TlCl2 (I41/a): theory against experiment

### Density
| source | value | notes |
|---|---|---|
| HSEsol | 4.92 g/cm³ | calculated |
| r2SCAN+rVV10 | 4.99 g/cm³ | calculated |
| rev-vdW-DF2 | 4.83 g/cm³ | calculated |
| r2SCAN meta-GGA | 4.78 g/cm³ | calculated |
| measured | 4.64 g/cm³ | scheelite type |